First-principles data

## the gas-phase abstraction WO2Cl2 + GeH3 → WO2Cl + GeH3Cl
ωB97X-D3(BJ) results
W-Cl distance (reacting bond in the first reactant): 2.25 Å
W-Cl Mayer bond order (reacting bond in the first reactant): 1.09
Hirshfeld charge on the W in the first reactant: 0.78 e

## homogeneous gas reaction in which WCl5 and Al(C2H5)3 swap ligands to yield W(C2H5)Cl4 and Al(C2H5)2Cl
ωB97X-D3(BJ) results
W-Cl distance (reacting bond in the first reactant): 2.30 Å
W-Cl Mayer bond order (reacting bond in the first reactant): 1.10
Hirshfeld charge on the W in the first reactant: 0.51 e
Al-C distance (reacting bond in the second reactant): 1.96 Å
Al-C Mayer bond order (reacting bond in the second reactant): 1.03
Hirshfeld charge on the Al in the second reactant: 0.57 e